Simulation summary

crystal; space group; case; theory; remark; result
TaCrGaC; P-3m1, No. 164; (11-20) surface plane, film thickness 6.0 Å; r2SCAN+rVV10; doubtful: it includes the strain energy of another functional's geometry; surface formation energy 2.49 J m-2
H2FePO5; C2/c, No. 15; point defect N_{O} (next to 2 H), 3.33% N doping; DFT-PBEsol; "not the ground state; doubtful: the cell isn't fully relaxed"; "net spin magnetisation per cell 29 μ_B; largest atomic spin magnetic moment 3.902 μ_B"